Mo2GeC(0001) surface in #194 by r2SCAN → surface energy 1.30 J/m2
LuPd in Cmcm, (101) surface by r2SCAN+rVV10 → surface energy 1.47 J/m2
LiRuRhSn in F-43m, (100) surface by r2SCAN+rVV10 → surface energy 2.07 J/m2
ErScNi(0001) surface in #189, NM calculation by r2SCAN → surface energy 1.25 J/m2
Zr2PbC MAX phase(10-10) surface by r2SCAN → surface energy 1.48 J/m2
TaNbO4 in P21, (110) surface by r2SCAN → surface energy 1.06 J/m2
TiGe23N32 in R-3m, (10-11) surface by r2SCAN → surface energy 1.86 J/m2
Al3F11(130) surface in #15 by r2SCAN (remark: may be polar) → surface energy 1.01 J/m2